First-principles data

Formula & Symmetry & Case & Theory & Remark & Near-Fermi-level density of states (DOS, window half-width ≈ 0.4 eV) [states/eV per atom] \\
\hline
Mg$_4$RhNi & P4/mmm, #123 & neutral V$_{\mathrm{Ni}}$, 24 atoms/cell & MS-PBEl & - & 0.410 \\
Ti$_7$CN$_6$ & C2/m, #12 & - & optB86b-vdW & - & 0.406 \\
Sr$_3$YPt$_8$ & Cm, #8 & neutral V$_{\mathrm{Pt}}$ (site 4 of 4), 36 atoms/cell & PBEsol & - & 0.591 \\
Sc$_5$Ga$_3$ & C2/m, #12 & Ge$_{\mathrm{Ga}}$ (site 2 of 2), 1 out of 12 & r2SCAN & doubtful & 0.776 \\